First-principles data

1. Ni4Au2Sn7, (001) film, about 8 Å thick (on the ordered crystal's own axes), with In for the outermost Sn: HSEsol theoretical band gap 0.0 eV
2. (010)-oriented CaO₂ surface (space group C2/c, no. 15), slab thickness = 3.5 Å: DFT-r2SCAN theoretical band gap 3.5 eV
3. (101̄0)-oriented Ru₃ScSn₂ surface (space group P3̄m1, no. 164), slab thickness = 3.9 Å: DFT-HSE06 theoretical band gap 0.0 eV
4. BaV2CoO8 (space group P-3): r²SCAN+rVV10 theoretical band gap 0.4 eV
5. ordered HfS₁.₅Se₀.₅ (space group Pm, no. 6), 2D slab, 2 layers thick: HISS+SOC theoretical band gap 1.9 eV
6. (110)-oriented AlFe₂Si surface (space group P4/mmm, no. 123), slab thickness = 11.8 Å: DFT-PBEsol theoretical band gap 0.0 eV
7. AuCuO₄Rb₂ (space group Amm2, no. 38): GW (G0W0 from r²SCAN) theoretical band gap 3.1 eV
8. GaS₂Se₄Y₃ (space group P1, no. 1): DFT-HSE06 theoretical band gap 2.5 eV
9. (110)-oriented HfScZn₂ surface (space group Fm3̄m, no. 225), slab thickness = 6.9 Å: HISS theoretical band gap 0.0 eV
10. BiI₆InRb₂ (space group R3, no. 146): DFT-HSE06 theoretical band gap 1.6 eV
11. Ba3MnN3 (space group P63/m): r²SCAN+SOC theoretical band gap 0.0 eV
12. (010)-oriented Sn₂SrZn surface (space group P2₁/m, no. 11), slab thickness = 11.3 Å: DFT-HSE06 theoretical band gap 0.0 eV